formula	symmetry	theory	crystallographic density Dx [g/cc]	energy above the convex hull of competing phases [meV atom⁻¹]	crystal binding energy relative to isolated atoms [eV atom⁻¹]	total DOS at the Fermi energy [per eV per atom]
zirconium sulfide (Zr6S)	F222, #22	r2SCAN	6.34	53	5.79	0.98